{"formula": "zincblende GaAs", "sg": "F4̄3m", "xc": "r²SCANh", "static dielectric constant": 12.7, "expt.": "static permittivity = 12.5 (cubic, -43m, unclamped)"}